First-principles data

Crystal  System  Theory  Remark  Result
near-interface Si dangling bond with three C back-bonds at SiO₂ on both polar faces of 4H-SiC, in model 3  0.6 Å into the 4H-SiC from interface 1, the Si face, (0001), of 4H-SiC against SiO2, total charge 0, reaction: Si• + NH3 → Si-NH2 + H  HSE06  one path at one site in one model; the dangling bond's spin starts on another atom; the bonds that change differ from those named; the released atom ends up bonded, not free; not checked against measurements  energy of the initial state relative to the neutral dangling bond alone and NH3 in the gas -0.82 eV; energy of the transition state relative to the neutral dangling bond alone and NH3 in the gas -0.06 eV; energy of the final state relative to the neutral dangling bond alone and NH3 in the gas -1.75 eV
amorphous Ga-Zn-O with Ga:Zn = 1:2  O atom (bonded to 1 Ga and 3 Zn; 3.18 Å from the defect) at an O vacancy (charge 0; the missing O was bonded to 1 Ga and 3 Zn; nearest metals Zn at 1.6 Å, Zn at 1.7 Å, Ga at 1.8 Å, Zn at 2.3 Å and Zn at 3.5 Å)  LAK on r2SCAN geometries  such values missed their lab check; a learned potential made the glass  quadrupole coupling C_Q of ¹⁷O -3.13 MHz
decomposition of MoO₂Br* into MoOBr* and O* over the Mo/Si-terminated (110) facet of MoSi₂ in its tetragonal phase  -  harmonic transition-state theory on optB88-vdW//rev-vdW-DF2  the same calculation in rev-vdW-DF2 missed its lab check on barriers; only an estimate, as no saddle converged  log10 of the forward rate constant in s⁻¹ (200 °C) 8.8; log10 of the forward rate constant in s⁻¹ (300 °C) 9.4; log10 of the forward rate constant in s⁻¹ (400 °C) 9.9; log10 of the backward rate constant in s⁻¹ (300 °C, per site at unit coverages) 7.6
c-indium oxide  Se atom occupying an O lattice site (SeO), total magnetization (μB): 1 for q = +5, 0 for q = +4  r2SCAN  it has rearranged away from the named sites; one charge is never the lowest (negative U); an unsure charge correction; one charge would lose its carrier to a band; such energies were too low in their lab check  vertical emission energy if radiative (electron capture at charge +5) 1.33 eV
In dangling-bond defect (2 As + 2 O backbonds) at the Al₂O₃/InAs(001) interface with In termination  interface 1 (cation-terminated upper (001) face of InAs under Al₂O₃), 1.0 Å into InAs  HSE06  one site in one model; shallow levels aren't counted  stable charge across the gap of InAs 1 e
gas-phase silylation NbCp(CO)4 + SiH4 → Nb(SiH3)(CO)4 + CpH  -  ωB97X-D3(BJ)  an atom bridges the metal and another atom in the product  reaction entropy at 298 K and 1 bar 38.6 J/(mol K); zero-point contribution to the reaction enthalpy 4.1 kJ/mol
O diffusion into the Si-terminated Mo₃Si(110) surface  most weakly bound atom of a 10.3 atoms/nm² O adlayer (7 per cell), the rest remaining adsorbed, from its most stable subsurface site within 2.15 Å of the surface to its most stable site at a depth of 2.15–4.3 Å  BEEF-vdW on rescaled rev-vdW-DF2 geometries  not checked against measurements; metastable, as a structure with another adatom moved lies over 1 eV lower; not the effective barrier, as the route passes a lower minimum that would trap the atom  energy of the saddle point relative to the starting site (without zero-point energy) 1.41 eV
amorphous In-Ga-O with In:Ga = 1:5  O atom (bonded to 1 In and 2 Ga at 1.83 to 2.07 Å), defect-free quenched configuration #6  r2SCAN with semicore states  such values missed their lab check; a learned potential made the glass  quadrupole coupling C_Q of ¹⁷O 4.58 MHz